Computed values

MS2 predicts that ordered MoS0.5Se1.5 [P3m1, no. 156] (under biaxial strain of +0.75% in the (0001) plane) has a computed band gap of 0.72 eV. PBEsol gives W2SiGe3 [Amm2] a computed band gap of 0.00 eV.